Ca4NdO(BO3)3 (space group Cm) by HSE (remark: 4f levels left out) -> theoretical band gap 6.12 eV